{"compound": "Ba3Al2Sb4", "space_group": "C2/m", "method": "r2SCAN+rVV10", "minimum Al–Sb interatomic distance [angstrom]": 2.65, "minimum Ba–Sb interatomic distance [angstrom]": 3.42}
{"compound": "ordered Zr0.5Ti0.5Rh", "space_group": "P4/mmm", "method": "r²SCAN", "λ_dip (reflectance) [nm]": 460, "dip reflectance [%]": 45}
{"compound": "Zr4CoPd", "space_group": "P4/mcc", "method": "r²SCAN", "unsigned quadrupole coupling constant (QCC) of Co [MHz]": 8.34, "highest zero-field quadrupole resonance frequency of the Co nuclei [MHz]": 1.79, "Vzz at the Pd nucleus [×10²¹ V/m²]": -8.14, "ηQ(Pd)": 0.00, "unsigned quadrupole coupling constant (QCC) of Pd [MHz]": 130, "highest zero-field quadrupole resonance frequency of the Pd nuclei [MHz]": 39.0}
{"compound": "barium tellurite (BaTeO3)", "space_group": "P2_1/c", "method": "r2SCAN+rVV10", "conduction-band density-of-states effective mass [m0]": 6.7, "electron effective density of states (Nc) at 300 K [cm⁻³]": 4.4e+20, "energy separation between the two lowest conduction bands [eV]": 0.08, "effective hole mass [m0]": 6.2, "hole DOS effective mass [m0]": 13, "valence-band effective DOS at 300 K [cm⁻³]": 1.2e+21}
{"compound": "BaCoCm2S5", "space_group": "I4/mcm", "method": "r²SCAN", "Vzz at the Ba nucleus [×10²¹ V/m²]": -3.59, "ηQ(Ba)": 0.00, "unsigned quadrupole coupling constant (QCC) of Ba [MHz]": 20.5, "highest zero-field quadrupole resonance frequency of the Ba nuclei [MHz]": 10.3, "Vzz at the Co nucleus [×10²¹ V/m²]": -4.34, "ηQ(Co)": 0.00}
{"compound": "KNbOCl4", "space_group": "C2", "method": "r2SCAN+rVV10", "linear pressure coefficient of Eg [meV/GPa]": -64.5, "calculated hydrostatic deformation potential of the gap (dE_g/dlnV) [eV]": 1.12, "calculated slope of the minimum direct gap vs. ln(V/V0) [eV]": 1.14, "B [GPa]": 17.4}
{"compound": "Y3Mg3AuZn2", "space_group": "P-62m", "method": "r²SCAN", "volume per atom [Å^3/atom]": 22.7}
{"compound": "RbBiGeS4", "space_group": "P2_1/c", "method": "r2SCAN+rVV10", "4p orbital population per Rb atom (occupied states)": 6.0, "centroid of the occupied Rb 4p PDOS (E_VBM = 0) [eV]": -9.98, "6s orbital population per Bi atom (occupied states)": 2.0, "centroid of the occupied Bi 6s PDOS (E_VBM = 0) [eV]": -9.53, "6p orbital population per Bi atom (occupied states)": 2.1, "4s orbital population per Ge atom (occupied states)": 1.2}